Simulation summary

formula & system & method & remark & result \\
\hline
gas-phase reaction Zr(iPr)(OMe)3 → ZrH(OMe)3 + propene & - & PBE0-D3(BJ) & not checked against measurements & ΔH_298K for the reaction 112.4 kJ/mol; reaction entropy change at 298 K, 1 bar 158 J/(mol K) \\
rutile (TiO2) & H at an interstitial site adjacent to H at an interstitial site (H_i–H_i), charge +1, spin 1/2, about C1 symmetry, nucleus: Ti with 6 O at 1.87 to 2.03 Å, 2.87 Å from the atom with the most spin & HSE06 & this charge is never the stable one & Voronoi atomic spin population ρ 0.072 electrons; l = 0 projected spin population in the atom's PAW sphere 0.001 electrons; d-orbital spin population in the atom's PAW sphere 0.072 electrons \\
amorphous In-Ga oxide (In:Ga = 1:1) & O atom (bonded to 3 In and 1 Ga at 1.90 to 2.29 Å), defect-free, quenched sample 1 & HSE06 on r2SCAN geometries & such values missed their lab check; a learned potential made the glass; the sign means little, as η is near 1 & electric quadrupole coupling constant C_Q of the O-17 nucleus -0.40 MHz \\
surface reaction SiClN(CH3)2_ads → SiN(CH3)2_ads + Cl_ads on tetragonal MoSi2(110) terminated by both Mo and Si atoms & - & optB88-vdW//rev-vdW-DF2 & not checked against measurements & energy change of the surface reaction, each species adsorbed on its own -0.08 eV \\